Simulation summary

monoclinic MgSrGe<sub>2</sub>O<sub>6</sub> (C2/c)
functional: r²SCAN
mean Bader basin volume (Sr): 16.1 Å³
mean Bader basin volume (Mg): 4.7 Å³
mean Bader basin volume (Ge): 7.8 Å³
mean Bader basin volume (O): 14.8 Å³